Computed values

formula, symmetry, case, functional, remark, "band gap at the r2SCAN peak stress (highest occupied to lowest unoccupied level, zero if the solute adds carriers) [eV]"
silicon, "Fd-3m, cubic", "ordered alloy with arsenic at a site fraction x = 1/32 on the silicon sublattice, neutral Si31As cell of symmetry I-43m, in shear on (111) along [11-2], other stresses relaxed", HSE06 on r2SCAN geometries, on a coarse k-mesh that may miss the band edges, 0.00